DFT results

Ba4Ga3Ge (space group Pmm2), Ge_Ga (q = 0) center (site 2 of 3), 32-atom cell, from the pure elements
functional: r2SCAN
formation energy: -0.48 eV

antimony telluride, Pb_Sb center in a sheet, 12.5% Pb
functional: r2SCAN
remark: doubtful
work function: 5.18 eV